DFT results

Within DD-RSH-CAM, the point defect Ru_i in alpha-As2Se3 is found to have a distance between Ru and its nearest neighbor Se in the +2 charge state of 2.50 Å, a distance between Ru and its nearest neighbor Se in the +1 charge state of 2.50 Å, a distance between Ru and its nearest neighbor Se in the 0 charge state of 2.34 Å and a distance between Ru and its nearest neighbor As in the -2 charge state of 2.33 Å.